DD-PBE0 on HSE06 geometries predicts that a Co_C center in C in Fd-3m, cubic (charge -2, spin 3/2, about Td symmetry, nucleus: Co with 4 C at 1.78 Å, part of the defect and with the most spin) (remark: transition-metal guests' couplings missed their lab check; the orbital term is left out, and may be large) has a ⁵⁹Co Fermi contact coupling constant of -51.8 MHz and a ⁵⁹Co anisotropic HFCC T (A_∥ = a_iso + 2T) of 0.00 MHz.